Simulation summary

optB88-vdW//rev-vdW-DF2 predicts that the reaction Ru(C6H6)(chd)* → Ru(cyclo[CCHCHCHCHCH])(chd)* + H* on Ru(0001) precovered with 7.5 NH per nm² (1.59 nm² cell, chd: 1,3-cyclohexadiene) (remark: the same calculation in rev-vdW-DF2 missed its lab check on clean surfaces' barriers; it binds differently on the clean surface) has a ΔΔE_TS (covered − clean, each vs. gas phase) of 0.95 eV.